Simulation summary

gaseous TiCl3(hfac), name: trichloro(hexafluoroacetylacetonato)titanium by ωB97M-V//ωB97X-D3(BJ) (remark: not checked against measurements) => vertical ionization energy 10.65 eV, first adiabatic ionization energy 10.01 eV, vertical electron affinity 2.65 eV
N in place of O at the 180° domain wall on (21-30) in wurtzite ZnO, an IDB* with a kink every 2½ cells, whose step moves those kinks, charge -1, one defect per 89 Å² of wall by r2SCAN on r2SCAN+rVV10 geometries (remark: not checked against measurements; uncorrected for its images' field, which can attract the wall) => E_a for the wall step through the defect, easier direction 0.417 eV, migration barrier for the domain-wall step through the defect, harder direction 0.418 eV, E_a for domain-wall motion past the defect (overall, easy direction) 0.620 eV, maximum cumulative energy rise as the domain wall passes the defect, harder direction 0.642 eV
Si2H6* → SiH3SiH2* + H* step on a CoSi(100) slab with Co/Si termination and 1.3 iPr-amd per nm² already adsorbed, 1.56 nm² cell, iPr-amd: N,N'-diisopropylacetamidinate by optB88-vdW//rev-vdW-DF2 (remark: the same calculation in rev-vdW-DF2 missed its lab check on clean surfaces' barriers; it may split as it lands) => reaction barrier measured from the adsorbed reactant 0.56 eV
molybdenite (MoS2) (P6_3/mmc), C-for-S substitution (C(S)), 2H polytype, at the measured lattice, charge -1, C3v symmetry, local vibrational mode: the highest of 2, 2-fold degenerate by r2SCAN => ¹²C→¹³C isotope shift of the harmonic frequency for the defect's C atom -21.0 cm^-1
hexagonal La2O3 (P-3m1), K on La's site, with the pure elements as reservoirs by rev-vdW-DF2 with HSE06 band edges (remark: not checked against measurements) => E_form (E_F at midgap) 4.80 eV, lowest-formation-energy charge state at midgap -2 e
LiF(100) facet, ligand transfer F* + SiCl3(CH3) → Cl* + SiFCl2(CH3), which hands Cl to a top Li atom (originally bonded to 5 F), 1.18 nm² cell by rev-vdW-DF2//r2SCAN+rVV10 (remark: r2SCAN+rVV10 missed its lab check on barriers; a lower path may exist) => ΔE‡ relative to the adsorbed state 0.93 eV, transition-state energy vs. reactants at infinite separation 0.63 eV, backward barrier from an intermediate 0.04 eV
the reaction NiCl2* → NiCl* + Cl* on Ni/Si-terminated NiSi(111) precovered with 5.2 I per nm², 1.16 nm² cell by r2SCAN+rVV10//rev-vdW-DF2 (remark: the same calculation in rev-vdW-DF2 missed its lab check on clean surfaces' barriers; the layer rearranges into a higher form than its reference, and a lower one may exist; the barrier may be too high, as the path starts above the reactants' lowest state; the saddle has no imaginary mode on a rigid slab; the saddle is mainly another motion than the bond's breaking) => reverse activation barrier from the separately adsorbed products 1.10 eV
bare β-Si3N4(10-10), Si atom (in C3H9Si; bonded to 3 C, and to N of the surface) of reacted SiMe3Cl (split into C3H9Si (on N) and Cl (on Si)), coverage 0.76 per nm² by r2SCAN on r2SCAN+rVV10 geometries (remark: other products may be lower) => Bader charge on Si in the ground state 2.84 e, atoms-in-molecules (AIM) charge on Si with the core vacancy present and its charge counted 2.06 e, Bader electrons gained by the adsorbate upon core-hole creation (overestimates the charge transfer) 0.32
iridium silicide IrSi (Pnma), K-for-Ir substitution (K(Ir)), rich limits set by the pure elements or spontaneous vacancies, ignoring other compounds by PBEsol on r2SCAN geometries (remark: not checked against measurements) => K impurity formation energy in the Ir-rich limit, referenced to bulk K 5.42 eV, K impurity formation energy in the Si-rich limit, referenced to bulk K 3.97 eV
hafnium oxide HfO2, Hf PKA, monoclinic baddeleyite structure, axes a < b < c, β = 99°, bonded to 7 O, 192-atom cell at 0 K, kicked along [-1 0.71 -0.52], 22° from pointing at a bonded neighbour, on a line that passes 0.8 Å from the O atom 4.9 Å ahead, one trajectory after a recoil of 32.6 eV by r2SCAN molecular dynamics => t(E_pot,max) 125.0 fs, distance between the recoiling atom and its original site at the time of maximum PE 2.70 Å, Hf–Hf distance of closest approach in the simulation cell 2.14 Å, minimum Hf–O pair separation r_min attained in the simulation box 1.68 Å, O–O distance of closest approach in the simulation cell 1.99 Å
amorphous In-Ga-Zn-O (In:Ga:Zn = 1:1:2), Zn atom (bonded to 4 O; 3.32 Å from the defect) at an O vacancy with one H 3.7 Å away (charge -1; as H on metal; the missing O was bonded to 2 Ga and 1 Zn; the metals nearest to the vacant site are Zn at 1.4 Å, In at 1.9 Å, Zn at 2.3 Å, Ga at 3.0 Å and Zn at 3.3 Å) by LAK on r2SCAN geometries (remark: such values missed their lab check; a learned potential made the glass; metals trap two of the electrons, and in HSE06 such forms are almost never as stable as charge +1) => ⁶⁷Zn quadrupolar coupling constant C_Q 26.6 MHz
amorphous Ga-Zn oxide (Ga:Zn = 1:2), O atom (neighbours Ga at 1.81 Å (which has 4 O), Zn at 1.91 Å (4 O), Zn at 1.93 Å (4 O); 3.76 Å from the defect) at an O vacancy (charge 0; the missing O was bonded to 2 Ga and 1 Zn; nearest metals Ga at 1.6 Å, Ga at 1.6 Å, Zn at 2.9 Å, Zn at 3.4 Å and Zn at 3.4 Å), 1 eV broadening, energy scale calibrated to ZnO's measured peak by r2SCAN with a full core hole (remark: not checked against measurements; a learned potential made the glass; includes a lasting rearrangement of the glass) => peak absorption cross section at the oxygen K edge (1st peak out of 2) 1.31 Mb, oxygen K-edge photoabsorption cross section at peak 2 of 2 0.44 Mb
Si substituted at the Nb position in non-crystalline NbN, mean over sites by r2SCAN (remark: not checked against measurements; a learned potential made the glass; some hops end in hardly any well; sites were chosen for an easy hop of the host's atom) => activation barrier for a jump into an adjacent vacant Nb site 1.27 eV
amorphous gallium zinc oxide with an atomic Ga:Zn ratio of 1:5, Ga atom (with a share of the trapped electrons; neighbours O at 1.87, 1.89 and 1.89 Å; nearest metal Zn at 2.41 Å; 1.49 Å from the defect) at an O vacancy with one H 2.3 Å away (charge -1; as H on metal; the missing O was bonded to 1 Ga and 3 Zn; the metals nearest to the vacant site are Zn at 1.3 Å, Ga at 1.5 Å, Zn at 2.0 Å, Zn at 2.4 Å and Zn at 3.5 Å) by r2SCAN ΔSCF (remark: not checked against measurements; a learned potential made the glass; metals trap two of the electrons, and in HSE06 such forms are almost never as stable as charge +1; without the cell's charged background, about 0.2 eV higher per unit of positive charge) => gallium 2p core-level binding energy minus its mean value in the film without defects -0.77 eV
reaction Al(N(CH3)2)3* → Al(N(CH3)2)2* + N(CH3)2* on Al-terminated θ-CuAl2(001) precovered with 21.9 Cu per nm², 1.83 nm² cell by rev-vdW-DF2 (remark: the layer has a lower arrangement that the search missed; the surface itself rearranges; the layer rearranges into a lower form than its reference; the layer is metastable) => TS Al···N distance (bond cleavage) 2.69 Å, magnitude of the imaginary vibrational wavenumber at the saddle point, slab kept rigid 160 cm^-1, net QTAIM charge on the adsorbate in the transition state 0.15 e, ΔZPE‡ (forward) -0.05 eV
zincblende CdTe, tellurium divacancy (V(Te)–V(Te)), charge +2, atom: Te with 4 Cd at 2.78 to 2.92 Å, 4.6 Å from the defect by PBEsol ΔSCF on r2SCAN geometries (remark: such values missed their lab check, which had only other elements) => Te 3d core-electron binding energy shift (ΔCEBE) relative to the pristine lattice 0.70 eV
intermediate 1 for H3O⁺-assisted hydrolytic cleavage of the Si-N bond of Si(NH2)2(OH)-NHSiH3 (Si₃N₄ model cluster) in aqueous solution, 2 further explicit waters, etchant at 1 mol/L, associative path; at this point: adduct by ωB97M-V/SMD//B3LYP-D4 => Wiberg bond index of the Si–N bond to the leaving group 0.77, charge of the central Si in Knizia's intrinsic atomic orbital scheme 1.78 e, intrinsic atomic orbital (IAO) charge of the departing nitrogen -1.19 e
single Zr impurity on a lattice site in the uppermost plane of the stepped (10-15) surface of Ru by rev-vdW-DF2 => height of Zr relative to the top atomic plane of the clean surface 0.25 Å, shift of Zr from its lattice site 0.30 Å, Zr–Ru NN distance 2.69 Å, Bader charge on Zr 1.27 e, maximum atomic displacement d_max in the host 0.07 Å
h-BN, Si-for-B substitution (Si(B)), at the measured lattice, charge 0, spin 1/2, about C3v symmetry, nucleus: Si with 3 N at 1.69 Å, part of the defect and with the most spin by DD-PBE0 on HSE06 geometries (remark: the isotropic part lacks core polarization) => ²⁹Si a_iso -807 MHz, anisotropic ²⁹Si hyperfine constant b (A∥ = a + 2b) -62.1 MHz
uncovered InP(110), band of the antisymmetric deformation of CH3 bonded to N (3 modes per cell) at the reacting site after the step SiMe3(NMe2) → SiMe3* + NMe2*, 1.5 nm² cell by r2SCAN+rVV10 (remark: the product may have lower forms) => min. harmonic freq. in the band 1464 cm^-1, harmonic vibrational frequency of the band's highest mode 1498 cm^-1
the reaction SiHN(CH3)2* → N(CH3)2* + SiH* on Mo/Si-terminated tetragonal MoSi2(110) by optB88-vdW//rev-vdW-DF2 (remark: not checked against measurements) => reaction energy at infinite separation of the adsorbed species 0.12 eV
titanium nitride Ti2N (P4_2/mnm), Cr in an interstitial position (Cr(i)) by PBEsol on r2SCAN geometries (remark: not checked against measurements) => solution energy of Cr relative to bulk Cr 4.42 eV
PbTiO3 with the perovskite structure, (111) film at -2% biaxial strain, space group P1, pseudocubic axes a ≤ b ≤ c, single domain at 0 K and fixed strain by PBEsol (remark: the same calculation in r2SCAN+rVV10 missed its lab check; functionals give different space groups; the cell is polar, so this may be a frozen ferroelectric's response) => average total (electronic + ionic) dielectric constant 185, out-of-plane static dielectric constant 94.2, static dielectric tensor component ε_aa 288, zero-frequency dielectric constant for E ∥ b 151, c-axis static dielectric constant 116
wurtzite GaN (P6_3mc), Zn-for-Ga substitution neighboring a Cd-for-Ga substitution (Zn(Ga)–Cd(Ga)), charge 0, spin 1, about C1 symmetry by r2SCAN on HSE06 geometries => sum of Cd atomic spin populations 0.06 electrons, sum of Ga atomic spin populations -0.05 electrons, sum of N atomic spin populations 1.95 electrons, sum of Zn atomic spin populations 0.04 electrons